DFT results

Calculations on MoOs3 (Pmmn, orthorhombic) ((100) plane strained biaxially by +0.75%) with HSE12s yield a calculated band gap of 0.00 eV.
Calculations on W4Se5Te3 (P3m1, trigonal) ((0001) plane strained biaxially by -1%) with GW (G₀W₀@PBE) yield a calculated band gap of 0.61 eV.
With hybrid DFT (HSE06), we obtain for elpasolite Cs2KAlF6 a calculated band gap of 9.23 eV.
Calculations on Mo6Al7 (R-3m, rhombohedral) (ε_[0001] = -1%, uniaxial) with hybrid DFT (HSE06) yield a calculated band gap of 0.00 eV.